Q: What does r²SCAN give for F6 Ru1 Y1 (R-3, no. 148)?
A: The net moment is 0.12 μB per atom.

Task: estimate the r²SCAN result for Ba1 Mg9 Rh2 (I41/amd, no. 141).
Answer: interband ε2 (3 eV) 7.5 and interband ε2 (5 eV) 3.2